Computed values

Task: estimate the DFT-HSE06 result for NiGeO3 [R-3] (temperature: 300).
Answer: proportion of heat-carrying phonon scattering due to 4-phonon interactions at room temperature (Peierls-Boltzmann equation, HSE06 hybrid functional) 3.1 %, thermal-conductivity-weighted median phonon mean free path at room temperature from HSE06 BTE calculations 65.6 nm and HSE06 isotope effect P = κ_pure/κ_nat − 1 on the lattice thermal conductivity at room temperature 2.2 %

Q: What does DFT-HSE06 give for Zn3CoS4 [P-43m] (temperature: 300)?
A: The proportion of heat-carrying phonon scattering due to 4-phonon interactions at room temperature (Peierls-Boltzmann equation, HSE06 hybrid functional) is 19.2 % and the thermal-conductivity-weighted median phonon mean free path at room temperature from HSE06 BTE calculations is 389.1 nm.